First-principles data

* intermetallic MoRh3Al2 in P4/mmm: r2SCAN formation energy from the elements -0.8 eV per atom
* intermetallic Ta3NbZn4 in I4mm: r²SCAN+D3(BJ)+SOC formation energy from the elements 0.2 eV per atom